| Crystal | System | Method | Remark | Result |
|---|---|---|---|---|
| Ru(0001)-p(2×2)-O (θ = 1/4, hcp sites) | surface Ru atom (bonded to H and 9 Ru, and to Al of the adsorbate; 1.2 Å below the adsorbate-free surface's top heavy atom) beside intact adsorbed AlHMe2, coverage 0.99 per nm² | RPBE ΔSCF on r2SCAN+rVV10 geometries | its lab check passed, but had no case like this; partly dissociated, with a bond stretched by over 18%; at best metastable, as a reacted form is lower | Ru 3d5/2 XPS peak position on a Fermi-referenced binding-energy scale calibrated with one measured line 279.69 eV; ruthenium 3d5/2 core-electron binding energy shift (ΔCEBE) from the same level in the substrate -0.31 eV |
| bare RuAl(110) | surface Ru atom (bonded to H, 6 Al and 4 Ru, and to C and N of the adsorbate; 0.2 Å above the adsorbate-free surface's top heavy atom) beside reacted Ta(NMe2)5 (split into C8H24N4Ta (on Al and Ru), C2H5N (on Al and Ru) and H (on Ru)), coverage 1.00 per nm² | r2SCAN ΔSCF on r2SCAN+rVV10 geometries | its lab check passed, but had no case like this; its calibration, in a metal, may not carry over; other products may be lower | Ru 3d5/2 XPS peak position on a Fermi-referenced binding-energy scale calibrated with one measured line 279.62 eV |